Within PBEsol, monoclinic ScNbO4 (scandium niobium oxide) in No. 15 (same cell size and shape as LuNbO4) (remark: without LO-TO splitting) is found to have a highest phonon wavenumber at q = 0 (without LO–TO splitting) of 764 cm⁻¹.
monoclinic SrAgI2Br in No. 5 was studied in r2SCAN (remark: without LO-TO splitting), where its highest phonon wavenumber at q = 0 (without LO–TO splitting) equals 147 cm⁻¹.
monoclinic Bi2S2Te in No. 12 (uniaxial [100] strain of -1.5%) was studied in rev-vdW-DF2 (remark: without LO-TO splitting), where its highest phonon wavenumber at q = 0 (without LO–TO splitting) equals 235 cm⁻¹.
Within PBEsol, hexagonal BaZnGe (barium zinc germanide) in No. 194 ((0001) in-plane biaxial strain of +2.4%) (remark: without LO-TO splitting) is found to have a highest phonon wavenumber at q = 0 (without LO–TO splitting) of 178 cm⁻¹.
Within PBEsol, monoclinic CdSe (cadmium selenide) in No. 11 (pressurized to 1.5 GPa) (remark: without LO-TO splitting) is found to have a highest phonon wavenumber at q = 0 (without LO–TO splitting) of 235 cm⁻¹.
Within r2SCAN, cubic Sr2FeWO6 (strontium iron tungsten oxide) in No. 225 (remark: without LO-TO splitting) is found to have a highest phonon wavenumber at q = 0 (without LO–TO splitting) of 799 cm⁻¹.
hexagonal Sr-Ir-Zn compound SrIrZn in No. 187 was studied in PBEsol (remark: without LO-TO splitting), where its highest phonon wavenumber at q = 0 (without LO–TO splitting) equals 235 cm⁻¹.
Within PET-MAD-S 1.6 (machine-learned potential), orthorhombic Al5Ge (aluminum germanide) in No. 65 (remark: without LO-TO splitting) is found to have a highest phonon wavenumber at q = 0 (without LO–TO splitting) of 305 cm⁻¹.